Calculated properties

With r2SCAN-D4 on a saddle from the learned potential OrbMol-v2, we obtain for the gas-phase insertion MoBr4 + SiCl2 → Mo(SiBrCl2)Br3 (remark: not checked against measurements; DFT didn't confirm this saddle) a relative electronic energy of the TS of elementary step 2 of 2, triplet path, referenced to infinitely separated reactants of -98.3 kJ/mol.

With PBEsol on r2SCAN geometries, we obtain for substitutional Pt on the Zr site in amorphous Ru₅₀Zr₅₀ (arithmetic mean over sites) (remark: not checked against measurements; a learned potential made the glass; some hops end in hardly any well; only 1 site gave a value; sites were chosen for an easy hop of the host's atom) a vacancy-mediated migration barrier into an adjacent Zr vacancy of 0.47 eV.

Calculations on copper substituted for nickel at the (011) twin boundary in MnP-structured NiSi (number of solute atoms per unit GB area = 1.51 nm⁻²) with PBEsol + Landauer transport (remark: the same calculation in r2SCAN missed its lab check on pure metals' clean boundaries; may not be converged) yield a solute contribution to the specific grain boundary resistance of -0.1 fΩ m², a RA of 1.68 fΩ m², a R̄ of 49.0 % and a Landauer–Büttiker conductance per unit area of 0.2909 ×10¹⁵ S/m².

With ωB97X-D3(BJ), we obtain for an intermediate of the gas-phase addition Nb((CH3)3CN)(N(CH3)2)3 + BH3 → NbH(BH2NC(CH3)3)(N(CH3)2)3 (in the singlet state, with the new bonds and those yet to be cleaved) a B–H distance (bond broken in the reaction) of 1.26 Å, a B-H Mayer bond order (bond broken by the reaction) of 0.71, a r_Nb–H (bond formed during the reaction) of 2.12 Å, a niobium-hydrogen bond order from Mayer analysis for the bond that the reaction forms of 0.28, a r_B–N (bond formed during the reaction) of 1.56 Å and a boron-nitrogen bond order from Mayer analysis for the bond that the reaction forms of 0.65.

With r2SCAN, we obtain for Lomer edge dislocation with an Ca interstitial in Si [Fd3̄m] (Burgers vector 1/2⟨110⟩, line along ⟨110⟩, glide plane (001), core structure: 5/7 ring, one defect per 15.4 Å of line) (remark: this method missed its lab check; the crystal between the cell's cores is strongly sheared) a defect–dislocation interaction energy at defect charge q = +2, with attraction counted as positive of 2.53 eV and a defect–dislocation interaction energy at defect charge q = +1, with attraction counted as positive of 2.64 eV.

With PBEsol ΔSCF on HSE06 geometries, we obtain for a Ga atom (bonded to 3 N at 1.90 to 1.92 Å and 1 F at 1.98 Å; bonded to the added F; 1.2 Å into the Al0.25Ga0.75N from the interface at the Ga face (0001) of Al0.25Ga0.75N) at an O vacancy with added F (charge +1; 0.8 Å into the amorphous Al2O3 from the interface at the Ga face (0001) of Al0.25Ga0.75N) in a stack of Al₂O₃/Al₀.₂₅Ga₀.₇₅N(0001) stack (remark: atoms' shifts narrowly missed their lab check; one small model of the interface; the glass has partly ordered) a Ga 2p CLS vs. the same atom with the defect absent of 1.00 eV, an initial-state contribution to the Ga 2p core-level shift relative to the same atom without the defect of 1.01 eV and a final-state term of ΔE_B(Ga 2p) relative to the same atom in the defect-free model of -0.01 eV.

With rev-vdW-DF2, we obtain for cleavage of Si₂H₆* into SiH₃SiH₂* + H* on a NbSi₂(101̄2) slab terminated by Si and pre-covered by 7.8 CH₃O per nm² (simulation cell of 1.53 nm² in the surface plane) (remark: this method missed its lab check on clean surfaces' barriers; the surface itself rearranges; an adsorbed state may be short-lived; the barrier may be far too high, as the top wasn't joined to the reactant; no saddle, as the path falls straight to the products) a maximum of the proposed path's energy profile (separately adsorbed products set to zero) of 0.42 eV.

With r2SCAN with HSE06 band edges, we obtain for interstitial Pd in MgZnO2 [Pmc21] (an ordered alloy) (remark: a lower state may be missing) a zero-phonon line for hole capture in charge state 0 of 2.02 eV, a relaxation energy for hole capture in charge state 0 of 0.99 eV and an emission FWHM at room temperature for hole capture in charge state 0 of 0.59 eV.

With HSE06, we obtain for a La substitutional on Zr complexed with a Ti substitutional on Zr in monoclinic ZrO₂ [P2₁/c] (defect charge -2, electron spin 1/2, point symmetry ~C1) a spin population summed over all La atoms of 0.00 electrons, a spin population summed over all O atoms of 0.08 electrons, a spin population summed over all Ti atoms of 0.90 electrons and a spin population summed over all Zr atoms of 0.02 electrons.

With CCSD(T)//ωB97X-D3(BJ), we obtain for the gas-phase dissociative ionization e⁻ + MgCp(SiH3) → MgCp + SiH3⁺ + 2 e⁻ (remark: not checked against measurements) a 0 K thermochemical threshold energy of 10.74 eV.

With vdW-DF2, we obtain for pyridine (C5H5N) on the clean (111) surface of gold (adsorbed as the whole molecule, 0.86 per square nanometre) (remark: the same calculation in r2SCAN+rVV10 missed its lab check; the real surface's reconstruction is left out) a ΔE_ads (negative means binding) of -0.60 eV.

With binary-encounter-Bethe (BEB) theory on G0W0 levels//ωB97X-D3(BJ), we obtain for gaseous RhCp(CO)(CNMe) (name: carbonyl(cyclopentadienyl)(methyl isocyanide)rhodium) (remark: not checked against measurements) a total electron impact ionisation cross-section at 8 eV of 0.406 Å², a total electron impact ionisation cross-section at 10 eV of 1.66 Å², a total electron impact ionisation cross-section at 12 eV of 3.35 Å², a total electron impact ionisation cross-section at 15 eV of 6.43 Å², a total electron impact ionisation cross-section at 20 eV of 12.5 Å² and a total electron impact ionisation cross-section at 30 eV of 21.2 Å².

Calculations on the gas-phase dissociative electron attachment e⁻ + BMe2(CH2SiMe3) → BMe(CH2SiMe3)⁻ + CH3 with CCSD(T)//ωB97X-D3(BJ) (remark: not checked against measurements) yield a 0 K thermochemical threshold energy of 4.17 eV.

With PBEsol on HSE06 geometries, we obtain for an O substitutional on C complexed with a Si-on-C antisite defect in 4H-SiC (polytype: 4H, defect charge: +1, total spin: 1/2, sites: hexagonal C and quasi-cubic C, approx. defect point group: Cs) (remark: this charge is never the stable one) a spin population summed over all C atoms of 0.22 electrons, a spin population summed over all O atoms of 0.10 electrons and a spin population summed over all Si atoms of 0.68 electrons.

With r2SCAN on r2SCAN+rVV10 geometries, we obtain for one HCl molecule in ordinary-density a-SiO₂ constructed with a bond-switching algorithm (at one cell's bottleneck, in a ring of 7 Si and 7 O atoms, centred 2.36 Å from the nearest atom of the undisturbed glass, closest contact H to O 1.47 Å) (remark: not checked against measurements; the glass is a bond-switching model) a permeation barrier (highest point on the lowest-barrier path through the glass, relative to the free gas) of 1.24 eV and a migration energy E_m (deepest site to the peak of the lowest-barrier path across the glass) of 1.38 eV.

With HSE06//r2SCAN+rVV10, we obtain for the reaction O(surface) + Br2(g) → 2 Br(surface) + 1/2 O2(g) on initially bare rutile SnO2(110), after replacing 0.8 O per nm² by 2 Br each (1.29 nm² cell) (remark: not checked against measurements; sensitive to the slab's thickness) a cumulative average reaction energy up to this coverage, starting from zero of -0.66 eV.

With HSE06, we obtain for a Si dangling bond (backed by three O) with added NH2 near the interface of nitrided SiO2 on Si(001) (5.9 Å into the amorphous SiO2 from interface 1) (remark: one site in one model; the site was built around H, so may be tight; a lower structure may be missing; not checked against measurements) an E_B vs. free NH₂ radical, positive if bound, constant charge 0 of 4.12 eV, an E_b(NH₂) relative to the isolated NH₂ radical, E_b > 0 if bound, E_F = E_V of Si of 3.94 eV, a binding energy (positive if bound) relative to a free NH₂ radical, Fermi level at mid-gap of Si of 4.12 eV and a NH₂ binding energy vs. the free radical, positive when bound, E_F at the Si CBM of 4.12 eV.

Calculations on an oxygen vacancy close to the interface between amorphous SiO₂ and (2̄01) β-Ga₂O₃ (d = 4.2 Å from interface 2 into a-SiO₂, local coordination 2 × Si) with HSE06 (remark: one site in one model; this method missed its lab check) yield a Fermi contact coupling of 29Si at the atom carrying the most spin, charge state +1 of -1216.1 MHz.

Calculations on C interstitial at the 60° 1/2⟨110⟩ dislocation in Pt [Fm3̄m] (dislocation with b = 1/2⟨110⟩ lying along ⟨110⟩ in the (111) slip plane, defect–image distance 8.3 Å along the line) with PBEsol (remark: the same calculation in r2SCAN missed its lab check in other metals) yield an E_b to the dislocation, positive if attractive of 1.15 eV.

With RPBE//rev-vdW-DF2, we obtain for the decomposition of adsorbed SiH₂I₂ to adsorbed SiHI₂ and adsorbed H on silicon-terminated tetragonal WSi₂(112) with 14.5 extra silicon atoms preadsorbed per square nanometer (simulation cell of 1.24 nm² in the surface plane) (remark: the surface itself rearranges; the layer rearranges into a lower form than its reference; an adsorbed state may be short-lived; the search may have missed a lower arrangement of the layer; the reactant is unbound in this method, so this means little) an activation energy (E_a) relative to the adsorbed reactant state of 0.48 eV.

With DD-PBE0 on r2SCAN geometries, we obtain for nickel interstitial in amorphous Si₂N₂O (ε_F = E_g/2, referenced to the VBM) (remark: not checked against measurements; a learned potential made the glass; the guest binds to a flaw of the glass in some cells) a ground-state charge state of 1 e.

Calculations on the reaction GeH4(g) → GeH3* + H* (dissociative adsorption; GeH3 goes to the N atom and H to the Al atom) at two bonded surface atoms (bare Al and bare N) on bare (112̄0) face of AlN (periodic cell with a 1.07 nm² cross section) with transition-state theory on HSE06-D3(BJ)//r2SCAN+rVV10 (remark: r2SCAN+rVV10 missed its lab check on barriers) yield a decadic logarithm of the rate of passage over the barrier (s⁻¹ per empty site) starting from gas at 1 Torr and 1100 °C of 2.3, a decadic logarithm of the rate of passage over the barrier (s⁻¹ per empty site) starting from gas at 1 Torr and 1350 °C of 2.4, a decadic logarithm of the rate of passage over the barrier (s⁻¹ per empty site) starting from gas at 1 Torr and 1600 °C of 2.4, a log10(k/s⁻¹) from the adsorbed state at 1100 °C of 9.5, a log10(k/s⁻¹) from the adsorbed state at 1350 °C of 9.8 and a log10(k/s⁻¹) from the adsorbed state at 1600 °C of 10.0.

With LDA on r2SCAN+rVV10 geometries, we obtain for V_O point defect at the 180° DW on (010) in o-Hf₀.₅Zr₀.₅O₂ (Pca2_1) (with the tetragonal pattern kept and the polar layers in register, cations ordered in planes that alternate along c, at -1% biaxial strain across the polar axis, charge 0, defect at (0.25, 0.75, 0.25) of the non-polar parent's cell, 3-fold O site, one defect per 53 Å² of wall) (remark: not checked against measurements; the wall slides freely from some places; the wall is held partway through a step, so it depends on the defects' spacing) a defect–domain-wall binding energy (positive = attractive) of 0.189 eV.

Calculations on OH on C(111):H (diamond, one H per topmost C) (coverage 1.14 per nm², reacted: OH2 (with H from the surface, unbound)) with RPBE-D3//r2SCAN+rVV10 (remark: not checked against measurements) yield a reactive adsorption energy E_ads vs. gas-phase adsorbate (more negative = stronger binding) of -1.18 eV.

Calculations on 4H-SiC (space group P6₃mc) in which O replaces 6.25% of the Si atoms (3.0×10²¹ cm⁻³) (periodic array of neutral dopants, site beside 4 C (quasi-cubic), at the undoped r2SCAN lattice, site symmetry m) with r2SCAN (remark: not checked against measurements; the structure may be peculiar to so small a cell; another form is close in energy, and other methods may prefer it) yield an average first-shell distance around oxygen of 2.164 Å, a shortest O nearest-neighbor distance of 1.512 Å, a maximum nearest-neighbor (NN) distance d_max of O of 2.816 Å, a displacement Δr of O relative to the host lattice site of 0.35 Å, a mean bond distance between the atom to be replaced and its first neighbours in the perfect host crystal of 1.885 Å and a ⟨Δa/a⟩ expected on full cell relaxation of 0.047 %.

With r2SCAN, we obtain for a Ga atom (bonded to 4 O; 1.96 Å from the defect) at an O vacancy with one H 3.4 Å away (charge +1; as H on metal; the missing O was bonded to 2 Ga and 1 Zn; the metals nearest to the vacant site are Ga at 1.7 Å, Ga at 2.0 Å, Zn at 2.1 Å, Ga at 3.3 Å and Zn at 3.4 Å) in amorphous oxide of Ga and Zn in the atomic ratio 2:1 (remark: such values missed their lab check; a learned potential made the glass) a gallium-71 quadrupolar coupling C_Q of -16.2 MHz and an asymmetry parameter η of the electric field gradient tensor of 0.56.

With rev-vdW-DF2, we obtain for a bilayer of BiTeI (Te-Bi-I from the bottom) midway between AbC AcB and AbC BaC stacking (stacking sequence read from the bottom up, capital letters denote anions) (remark: not checked against measurements) an electrostatic potential step Δφ across the slab (vacuum above minus below) of -772.3 mV.

Calculations on the band of the C-H stretch of CH bonded to two C and Hf (10 modes per cell) at the reacting site after the step O-H* + HfCp2Cl2 → O-Hf(C5H5)2Cl* + HCl on HfO₂(1̄11) (monoclinic, hydroxylated, terminal OH 2.3/nm², bridging OH 2.3/nm²) (lateral cell size 1.3 nm²) with r2SCAN+rVV10 (remark: such values missed their lab check in r2SCAN+rVV10; the product may have lower forms) yield a harmonic band position averaged over modes with intensities as weights of 3203 cm^-1, an anharmonic frequency (Morse estimate) of 3077 cm^-1 and a harmonic frequency ω of the deuterated analog (D for H) of 2371 cm^-1.

With r2SCAN, we obtain for the substitutional-interstitial Ni-O pair (Ni on the Ru site) in Ru [P6₃/mmc] (96-site cell, d_pair = 2.83 Å, 3 host neighbors in common, CN(O–Ru) = 4) a minimum O-Ru distance of 1.87 Å.

With r2SCAN+rVV10, we obtain for the reaction SiH2CH3* → SiH(CH3)* + H* (decomposition of an adsorbed fragment; the group's H moves to a surface Ge atom that is bonded to its site, and its Si atom bonds to a surface Ge atom that is bonded to its site) at neighbouring atoms of two dimers in one row (Ge-SiH2CH3 and Ge-H) on Ge(001)-(2×1) with no spectator adsorbates around the reaction site (2.56 nm² slab cell) (remark: not checked against measurements; a state with two lone dangling bonds may have a lower, spin-polarized form; the reference surface relaxed to a lower form) a Δ_rE of 0.16 eV.

With rev-vdW-DF2, we obtain for an ordered monolayer of the amine C6H7N (R-NH2 → RNH2*, R = phenyl) on bare RuAl(110) (3.19 molecules per nm², 2 per cell) (remark: this kind of calculation missed its lab check; r2SCAN+rVV10's magnetism here may be an artefact; such tilts were far too large; a ring has leant over, and binds through its carbons) an average angle between the molecular tails and the surface normal of 66 degrees.

Calculations on the reaction Si-O + HBr → Si-Br + H-O of one molecule with one Si-O bond in glassy MgSiO₃ (at one 1.64 Å bond of the attacked SiO4 unit, selected for low transition-state energy, the leaving O bound to 2 Si and 1 Mg at 124° and 130° from the bond) with r2SCAN+rVV10 (remark: this method missed its lab check on reaction energies; a learned potential made the glass; other bonds change too; the search is unsure in glasses with a metal) yield a free energy change of the reaction at 25 °C with every gaseous species at 1 bar of 2.42 eV, a free energy change of the reaction at 400 °C with every gaseous species at 1 bar of 3.03 eV and a free energy change of the reaction at 900 °C with every gaseous species at 1 bar of 3.81 eV.